Within r2SCAN+rVV10, CaMgCl₄ (space group #10) is found to have a volume of 24.9 A^3/atom.

A (100)-oriented surface of ordered Cs₀.₅Na₀.₅Pd₂As₂ (space group #26) was studied in r2SCAN, where its surface energy equals 0.29 J/m2.

Within r2SCAN, NbAs2 (space group C2/m) is found to have a total magnetic moment per atom of 0.00 μB/atom.

Nb (space group Im-3m) was studied in r2SCAN+rVV10, where its formation energy per atom equals 0.00 eV atom⁻¹.

Ba2ScInO5 (space group Pmc21) was studied in r2SCAN, where its volume equals 16.0 A^3/atom.

Within r2SCAN, ordered Na₂W₀.₆₂₅Mo₀.₃₇₅O₄ (space group #35) is found to have a volume of 13.4 A^3/atom.

Zr₂BCl₂ (space group #166) was studied in rev-vdW-DF2, where its total magnetic moment per atom equals 0.00 μB/atom.

Within rev-vdW-DF2, ordered SnSe₀.₅S₀.₅ (space group #11) is found to have a total magnetic moment per atom of 0.00 μB/atom.

Within r2SCAN, Tl₃ZnF₅ (space group #1) is found to have a density ρ of 7.60 g/cc and a cohesive energy Ec of 3.45 eV atom⁻¹.

Within PBEsol, the diamond C(111) surface with 2/3 ML H and 1/3 ML OH is found to have a surface grafting energy of 0.303 eV per site.

Within r2SCAN, Zn₃(BO₃)₂ (space group #58) is found to have a formation energy per atom of -2.04 eV atom⁻¹.

Within VASP (PBEsol), the Ag Σ5(210) GB with both B and Zr is found to have a work of separation (WoS) of 2.31 J/m2 and a dilation perpendicular to the boundary plane of 0.940 Å.

ErCo₂B₂ (space group #139) was studied in r2SCAN, where its formation energy per atom equals -0.55 eV atom⁻¹.

Within PBE, ScCu2Al (space group Fm-3m) is found to have a formation energy per atom of -0.42 eV atom⁻¹.

A (211)-oriented surface of CaPt₃S₄ (space group #223) was studied in r2SCAN+rVV10, where its ionization energy equals 5.47 eV.

half-Heusler LuPtBi was studied in r2SCAN+rVV10, where its volume equals 23.9 A^3/atom.